First-principles data

Compound & Space group & Functional & Remark & Electronic thermal conductivity from the Wiedemann–Franz law at room temperature [W/(m·K)] & Pugh's ratio B/G & v$_l$ [km/s] & Transverse sound velocity [km/s] & Mean sound velocity v$_m$ [km/s] & Debye temp. [K] & κ$_{min}$ [W/(m·K)] \\
\hline
platinum boride PtB & P$\bar{3}$m1 & DFT (r2SCAN) & metallic, and in good metals electrons carry most of the heat & 63 & 3.12 & 4.54 & 2.15 & 2.42 & 318 & 0.96 \\
Y-Pt compound YPt & Cmcm & DFT (r2SCAN) & metallic, and in good metals electrons carry most of the heat & 45 & 3.21 & 3.82 & 1.79 & 2.02 & 214 & 0.52 \\